Simulation summary

Formula  System  Theory  Remark  Result
In-Ga-Zn oxide (amorphous, 1:1:2 metal atomic ratio)  O atom (neighbours Zn at 1.97 Å (which has 3 O), Zn at 2.03 Å (4 O), In at 2.17 Å (5 O), In at 2.43 Å (4 O); 3.01 Å from the defect) at an O vacancy (charge +1; the missing O was bonded to 1 In and 2 Zn; nearest metals Zn at 1.9 Å, In at 2.0 Å, Zn at 2.4 Å, Zn at 2.8 Å and In at 3.4 Å)  LAK on r2SCAN geometries  a learned potential made the glass; this form is never the stable one in HSE06  s contribution to the local spin moment in the PAW sphere 0.008 electrons; l = 1 projected spin population in the atom's PAW augmentation sphere 0.066 electrons
In-Ga-Zn oxide (amorphous, 2:3:1 metal atomic ratio)  H atom (neighbours Ga at 1.61 Å (which has 3 O), In at 2.08 Å (5 O); nearest O at 2.65 and 2.67 Å) at an O vacancy holding one H (charge 0; as H on metal; the missing O was bonded to 2 In, 1 Ga and 1 Zn; nearest metals In at 1.9 Å, In at 2.0 Å, In at 2.6 Å, In at 2.8 Å and Ga at 3.4 Å)  HSE06 on r2SCAN geometries  a learned potential made the glass; this form is never the stable one in HSE06  s contribution to the local spin moment in the PAW sphere 0.002 electrons
amorphous In-Ga-Zn oxide (In:Ga:Zn = 1:1:4)  In atom (neighbours O at 2.11, 2.11, 2.12, 2.14 and 2.17 Å; nearest metal In at 3.15 Å; 3.03 Å from the defect) at an O vacancy (charge +1; the missing O was bonded to 1 In and 2 Zn; nearest metals Zn at 1.8 Å, In at 1.9 Å, Zn at 1.9 Å, Zn at 2.9 Å and In at 3.0 Å)  LAK on r2SCAN geometries  a learned potential made the glass; this form is never the stable one in HSE06  s contribution to the local spin moment in the PAW sphere -0.001 electrons; l = 1 projected spin population in the atom's PAW augmentation sphere -0.001 electrons; d-projected spin population within the atomic PAW sphere 0.000 electrons
amorphous In-Ga-Zn oxide (In:Ga:Zn = 1:3:6)  Zn atom (neighbours O at 1.90, 1.95, 2.05 and 2.07 Å; nearest metal Zn at 2.83 Å; 4.55 Å from the defect) at an O vacancy (charge +1; the missing O was bonded to 1 In, 2 Ga and 1 Zn; nearest metals Ga at 1.7 Å, Zn at 2.2 Å, In at 2.6 Å, Ga at 2.8 Å and Ga at 3.1 Å)  LAK on r2SCAN geometries  a learned potential made the glass; this form is never the stable one in HSE06  s contribution to the local spin moment in the PAW sphere 0.004 electrons; l = 1 projected spin population in the atom's PAW augmentation sphere 0.002 electrons; d-projected spin population within the atomic PAW sphere 0.001 electrons
amorphous ternary oxide containing gallium and zinc in a mole ratio of 2 to 1  O atom (neighbours Zn at 1.93 Å (which has 4 O), Ga at 1.96 Å (4 O), Zn at 2.04 Å (4 O), Zn at 2.19 Å (5 O); 3.26 Å from the defect) at an O vacancy (charge +1; the missing O was bonded to 1 Ga and 2 Zn; nearest metals Zn at 1.5 Å, Ga at 2.0 Å, Zn at 2.8 Å, Ga at 3.0 Å and Zn at 3.1 Å)  LAK on r2SCAN geometries  a learned potential made the glass; this form is never the stable one in HSE06  s contribution to the local spin moment in the PAW sphere 0.004 electrons; l = 1 projected spin population in the atom's PAW augmentation sphere 0.057 electrons
amorphous ternary oxide containing gallium and zinc in a mole ratio of 1 to 1  O atom (neighbours Zn at 1.89 Å (which has 3 O), Ga at 1.92 Å (4 O), Zn at 2.07 Å (4 O); 2.4 Å from the defect) at an O vacancy (charge +1; the missing O was bonded to 1 Ga and 2 Zn; nearest metals Zn at 1.7 Å, Ga at 1.9 Å, Zn at 2.1 Å, Ga at 3.1 Å and Ga at 3.4 Å)  LAK on r2SCAN geometries  a learned potential made the glass; this form is never the stable one in HSE06  s contribution to the local spin moment in the PAW sphere 0.005 electrons; l = 1 projected spin population in the atom's PAW augmentation sphere 0.042 electrons
amorphous ternary oxide containing indium and gallium in a mole ratio of 1 to 5  H atom (neighbours Ga at 1.61 Å (which has 4 O), Ga at 1.75 Å (4 O); nearest O at 2.38 and 2.44 Å) at an O vacancy holding one H (charge 0; as H on metal; the missing O was bonded to 3 Ga; nearest metals Ga at 1.6 Å, Ga at 1.9 Å, Ga at 2.3 Å, Ga at 3.4 Å and Ga at 3.6 Å)  LAK on r2SCAN geometries  a learned potential made the glass; this form is never the stable one in HSE06  s contribution to the local spin moment in the PAW sphere 0.003 electrons
amorphous InGaZnO4 quenched at 3 K/ps  O atom (neighbours Ga at 1.91 Å (which has 3 O), Ga at 1.99 Å (5 O), Zn at 2.04 Å (4 O), Zn at 2.09 Å (4 O); 2.94 Å from the defect) at an O vacancy (charge +1; the missing O was bonded to 2 Ga and 1 Zn; nearest metals Ga at 1.8 Å, Zn at 2.0 Å, Ga at 2.6 Å, Ga at 3.0 Å and Zn at 3.5 Å)  LAK on r2SCAN geometries  a learned potential made the glass; this form is never the stable one in HSE06  s contribution to the local spin moment in the PAW sphere 0.005 electrons; l = 1 projected spin population in the atom's PAW augmentation sphere 0.044 electrons